First-principles data

HISS run on hexagonal Sr₅As₃ (P6₃/mcm), point defect Si_As, 1 in 12 finished: density of states within about 0.4 eV of the Fermi level = 0.197 states/eV per atom
AM05 run on trigonal NbZnF₆ (P312), point defect Hᵢ⁰, 24-atom cell finished: density of states within about 0.4 eV of the Fermi level = 0.777 states/eV per atom
r2SCAN+rVV10 run on trigonal W₆NbCN₆ (P3m1) finished: density of states within about 0.4 eV of the Fermi level = 0.415 states/eV per atom
r²SCAN run on AlB2 (P6/mmm), Au substituting for Al, 6.25% Au finished: density of states within about 0.4 eV of the Fermi level = 0.133 states/eV per atom
PBEsol run on tetragonal Zr₆HfMg (P4/mmm), point defect Mn_Zr (next to 4 Hf and 8 Zr), 1 in 24 finished: density of states within about 0.4 eV of the Fermi level = 1.183 states/eV per atom, spin polarisation near the Fermi level = -0.56 %, largest spin moment on one atom = 3.442 μB
PBEsol run on trigonal Ag₃Pd₂Pt (P3̄m1) finished: density of states within about 0.4 eV of the Fermi level = 0.674 states/eV per atom
WC run on rhombohedral ordered In₀.₇₅Al₀.₂₅P₀.₂₅Sb₀.₇₅ (R3m) finished: density of states within about 0.4 eV of the Fermi level = 0.068 states/eV per atom
r²SCAN run on orthorhombic SnZn₂Zr₅ (Fmmm), point defect Vac_Zr⁰ (11-fold site), 32-atom cell finished: density of states within about 0.4 eV of the Fermi level = 1.153 states/eV per atom